DFT results

We ran LAK on r2SCAN geometries on an O atom (bonded to 1 In, 1 Ga and 2 Zn; 3.86 Å from the defect) at interstitial H (charge -1; as a hydroxyl; nearest metals Zn at 2.4 Å, Zn at 2.5 Å, Zn at 2.6 Å, In at 3.3 Å and Ga at 3.4 Å) in a-InGaZnO<sub>4</sub> (low density, 5.53 g/cc) (remark: such values missed their lab check; a learned potential made the glass; it may ionize in a larger cell; metals trap two of the electrons, and in HSE06 such forms are almost never as stable as charge +1; includes a lasting rearrangement of the glass) and found that its electric quadrupole coupling constant C_Q of the O-17 nucleus is -0.88 MHz.